TaVGe2 (space group R-3m)
functional: PET-OMat-S (machine-learned potential)
remark: not the ground state
bulk modulus: 140 GPa

HfZrI8 (space group P2)
functional: PET-MAD-S 1.6+D3(BJ) (machine-learned potential)
bulk modulus: 12 GPa

In2BP3 (space group P3m1)
functional: MACE-MPA-0 (machine-learned potential)
bulk modulus: 71 GPa

FeNi2 (space group I4/mmm)
functional: SevenNet-0 (machine-learned potential)
bulk modulus: 122 GPa